PBEsol predicts that Al5PAsSb3 (R3m) has an effective mass of electrons of 0.13 mₑ.
rVV10 predicts that a sheet of Sn3Pt2S10 (C2/m) (1-layer) (remark: doubtful) has an effective mass of electrons of 0.62 mₑ.
revTPSS predicts that CoRhAs2S2 (P21) (remark: doubtful) has an effective mass of electrons of 0.62 mₑ.
r2SCAN+D4 predicts that In2S2Se (R-3m) has an effective mass of electrons of 0.25 mₑ.
LDA predicts that ordered Sr0.2Ca0.8O (C2/m) (remark: doubtful) has an effective mass of electrons of 0.53 mₑ.
HSE06 gives Cu4In4TeSe3S4 (P1) an effective mass of electrons of 0.11 mₑ.
rev-vdW-DF2 gives a sheet of Sn3S4Se2 (C2/m) (2-layer stack) (remark: doubtful) an effective mass of electrons of 0.35 mₑ.
r2SCAN gives BaHBr2 (Pm) an effective mass of electrons of 0.87 mₑ.
PBEsol predicts that lithium sodium carbonate (P63/mmc) has an effective mass of electrons of 0.74 mₑ.
SCAN+rVV10 gives SrPtWO6 (P312) an effective mass of electrons of 2.55 mₑ.
LDA predicts that CdHg3Zn6S10 (Pm) has an effective mass of electrons of 0.10 mₑ.
PBEsol predicts that BaCa3Pd2O6 (C2) (remark: doubtful) has an effective mass of electrons of 0.99 mₑ.